rVV10 predicts that monoclinic CdHg3SSe2Te [Cm, monoclinic] (remark: doubtful: it includes the strain energy of another functional's geometry) has an energy of mixing ΔE_mix (reference states: Cd4SSe2Te and Hg4SSe2Te, both in space group I-42m) of 2.668 meV atom⁻¹.